{"formula": "RbGaH4", "sg": "F-43m", "xc": "MACE-MPA-0 (machine-learned potential)", "formation energy [eV per atom]": -0.3}
{"formula": "tetragonal CdNaO4P", "sg": "I-4", "xc": "PBEsol", "lowest optical phonon at the zone centre (negative if imaginary) [cm⁻¹]": 102.3, "mean electronic relative permittivity": 2.603, "long-wavelength refractive index (mean over directions)": 1.613, "birefringence (extraordinary less ordinary index)": 0.004}